compound & space group & theory & result \\
\hline
RbLiCdS2 & C2/m, no. 12 & r2SCAN+rVV10 shifted to the HSE06 gap & refractive index at 31° from [001] at a wavelength of 589 nm 2.04; n(589 nm) at 40° from the a axis 2.13; index of refraction along b at a wavelength of 589 nm 2.15 \\
BaAg2Ta2O7 & I4/mmm, no. 139 & r2SCAN shifted to the HSE06 gap & refractive index at 589 nm (E ⊥ c) 2.20; index of refraction along c at a wavelength of 589 nm 2.31 \\
TlAg2GaF6 & R-3, no. 148 & r2SCAN shifted to the HSE06 gap & refractive index at 589 nm (E ⊥ c) 1.75; index of refraction along c at a wavelength of 589 nm 1.78 \\
Ca2PCl & C2/c, no. 15 & r2SCAN+rVV10 shifted to the HSE06 gap & n(589 nm) at 16° from the a axis 2.48; index of refraction along b at a wavelength of 589 nm 2.54; refractive index at 18° from [001] at a wavelength of 589 nm 2.64 \\
Cd2GeSe4 & I-4 & r2SCAN+rVV10 shifted to the HSE06 gap & refractive index at 589 nm (E ⊥ c) 2.98; index of refraction along c at a wavelength of 589 nm 3.04 \\
C5H5CuIN3O2 & P21/c & r2SCAN+rVV10 shifted to the HSE06 gap & n(589 nm) at 41° from the a axis 1.81; refractive index at 38° from [001] at a wavelength of 589 nm 2.25; index of refraction along b at a wavelength of 589 nm 2.42 \\
C10H14Cl2F5N3Ti & C2/c, no. 15 & r2SCAN+rVV10 shifted to the HSE06 gap & refractive index at 27° from [001] at a wavelength of 589 nm 1.58; n(589 nm) at 46° from the a axis 1.75; index of refraction along b at a wavelength of 589 nm 1.99 \\
SrZnUO5 & C2/c & r2SCAN shifted to the HSE06 gap + spin-orbit coupling & refractive index at 12° from [001] at a wavelength of 589 nm 1.95; index of refraction along b at a wavelength of 589 nm 1.99; n(589 nm) at 36° from the a axis 2.02 \\
SrSI & C2/m, no. 12 & r2SCAN+rVV10 shifted to the HSE06 gap & index of refraction along b at a wavelength of 589 nm 1.96; n(589 nm) at 40° from the a axis 1.96; refractive index at 25° from [001] at a wavelength of 589 nm 2.26 \\
C15H18N2O4 & P-1, no. 2 & r2SCAN+rVV10 shifted to the HSE06 gap & refractive index at 589 nm in a direction 24° from the b axis 1.52; n(589 nm) at 31° from the a axis 1.85; refractive index at 45° from [001] at a wavelength of 589 nm 2.70 \\
SrSn4Te6 & P1, no. 1 & r2SCAN+rVV10 shifted to the HSE06 gap & refractive index at 31° from [001] at a wavelength of 589 nm 2.43; n(589 nm) at 15° from the a axis 4.38; refractive index at 589 nm in a direction 15° from the b axis 4.53 \\
zircon-type lutetium arsenate & - & r2SCAN shifted to the HSE06 gap & refractive index at 589 nm (E ⊥ c) 1.81; index of refraction along c at a wavelength of 589 nm 1.91 \\
C11H21AuCl4N2 & Cmc21 & r2SCAN+rVV10 shifted to the HSE06 gap & refractive index along the a axis at 589 nm 1.92; index of refraction along b at a wavelength of 589 nm 1.71; index of refraction along c at a wavelength of 589 nm 1.88 \\
Na3BiSiO4(CO3) & P2_1/m, no. 11 & r2SCAN shifted to the HSE06 gap + spin-orbit coupling & n(589 nm) at 21° from the a axis 1.81; index of refraction along b at a wavelength of 589 nm 1.82; refractive index at 20° from [001] at a wavelength of 589 nm 1.85 \\
SrCeAlS4 & P2_1/m, no. 11 & r2SCAN shifted to the HSE06 gap & refractive index at 589 nm in a direction 14° from the b axis 2.17; refractive index at 48° from [001] at a wavelength of 589 nm 2.19; n(589 nm) at 29° from the a axis 2.21 \\
GaSnI2Cl & Cmcm, no. 63 & r2SCAN+rVV10 shifted to the HSE06 gap & refractive index along the a axis at 589 nm 3.08; index of refraction along b at a wavelength of 589 nm 2.98; index of refraction along c at a wavelength of 589 nm 2.65 \\